Calculated properties

C8H4F3N (space group P21/c), V_{F} center, site 4e at 0.2 0.61 0.25 by DD-RSH-CAM => E(+/0) - E_VBM 2.27 eV, E_CBM - E(+/0) 4.42 eV, E(0/−) - E_VBM 5.59 eV, E_CBM - E(0/−) 1.10 eV
ordered Mg0.5Zn0.5Se (space group I-42d) by r2SCAN+rVV10 with HSE06 band edges => Fermi-level limit for hole doping measured upward from the top of the valence band -0.06 eV, n-type doping limit below the CBM -0.01 eV
Al5Co2 (space group P63/mmc), (10-10) slab, top layer half a plane of Al, then Al by DFT-r2SCAN => work function φ 4.4 eV
huntite-type samarium ferroborate, (01-12) slab, top layer half a plane of O, then FeB, half a plane of O and O by r2SCAN+U (remark: 4f moments left out) => magnetic moment within the atomic spheres of the uppermost Fe atoms 3.80 μ_B
wurtzite indium arsenide, (11-20) slab, top layer InAs, then InAs, from the bulk band edges by r2SCAN+rVV10 => ionization energy 5.0 eV [experiment: InAs (F-43m): ionisation energy = 5.31 eV (photothreshold)]
ZB indium phosphide, C_{P}-Sn_{In} associate by DFT-HSE06 (remark: shallow levels aren't counted) => sole stable charge state q 0 e
Bi6SiTe10 (space group R-3m), Bi vacancy, site 6c at 0 0 0.3, in the growth that favours it most by r2SCAN+rVV10 with HSE06 band edges (remark: By its imaginary polar vibration the perfect crystal would distort at 0 K, and these numbers are for the undistorted form) => formation energy ΔEf with the Fermi level at the center of the bandgap 1.13 eV
orthorhombic ZnSiN2 (space group Pna21), Al on Si's site, in the growth that favours it most by r2SCAN with HSE06 band edges (remark: further charges may be stable) => formation energy ΔEf with the Fermi level at the center of the bandgap 0.99 eV
Ru2BaGe2 (space group Fddd), gold dissolved at low concentration by DFT-r2SCAN (remark: it replaces Ru) => enthalpy of solution at saturation 0.62 eV, ΔV on adding the solute 5.2 Å³ per solute atom
Cu2Ba2O3 (space group C2/m), (111) slab, top layer O, then Cu by DFT-r2SCAN => surface relaxation Δz of the outer O atoms (relative to the slab center, outward positive) -0.19 angstrom
rock-salt strontium sulfide by r2SCAN+rVV10 with HSE06 band edges => Fermi-level limit for hole doping measured upward from the top of the valence band -0.52 eV, n-type doping limit below the CBM -1.52 eV
Mn3BaO6 (space group C2/m) by r2SCAN+U => enthalpy of formation -2.2 eV/atom
HfFe6Ga6 (space group Immm), (101) surface, ending in Ga over Ga and 4 Fe by DFT-r2SCAN => work function φ 4.4 eV
orthorhombic lanthanum rhodate, Rh_{i} center by r2SCAN with HSE06 band edges => ZPL for capture of a valence-band hole (initial charge state 0) 1.23 eV, dFC (hole capture, initial charge state 0) 0.32 eV, mean phonon energy ħω for hole capture at q = 0 35 meV, lower-bound estimate of the Huang–Rhys parameter S for hole trapping in charge state 0 9.0, ΔEb (classical, nonradiative hole capture, q = 0) 0.65 eV, emission peak energy for radiative hole capture in charge state 0 0.91 eV
defect chalcopyrite Al2CdTe4, Al_{i} center, in the growth that favours it most by r2SCAN+rVV10 with HSE06 band edges (remark: further charges may be stable) => formation energy (charge +3, Fermi level at VBM) -1.81 eV, formation energy (charge +2, Fermi level at VBM) -0.40 eV, formation energy (charge +1, Fermi level at VBM) 1.18 eV, formation energy (charge 0, Fermi level at VBM) 3.71 eV
quartz (silica) (space group P3221), S_{O}-H_{i} associate by DFT-r2SCAN => metastable E(+/0) - E_VBM 4.82 eV, metastable E(0/−) - E_VBM 3.42 eV